{"formula": "gaseous MnMe(CO)⁺", "case": "sextet, cation of: carbonyl(methyl)manganese", "xc": "ωB97X-D3(BJ)", "shortest Mn-C distance (center to ligand) [Å]": 1.991, "longest Mn-C distance (center to ligand) [Å]": 2.348, "C-Mn-C angle [degrees]": 180}
{"formula": "gaseous Mn(allyl)2⁻", "case": "quintet, anion of: bis(allyl)manganese", "xc": "ωB97X-D3(BJ)", "remark": "a ground state's spin is unsure", "shortest Mn-C distance (center to ligand) [Å]": 2.066, "longest Mn-C distance (center to ligand) [Å]": 2.381, "allyl-Mn-allyl angle [degrees]": 156}
{"formula": "gaseous Mn(EtCp)2⁻", "case": "singlet, anion of: bis(ethylcyclopentadienyl)manganese", "xc": "ωB97X-D3(BJ)", "shortest Mn-C distance (center to ligand) [Å]": 2.063, "longest Mn-C distance (center to ligand) [Å]": 2.071, "EtCp-Mn-EtCp angle [degrees]": 179}
{"formula": "gaseous Mn(allyl)2⁺", "case": "quintet, rearranged, cation of: bis(allyl)manganese", "xc": "ωB97X-D3(BJ)", "shortest Mn-C distance [Å]": 2.141}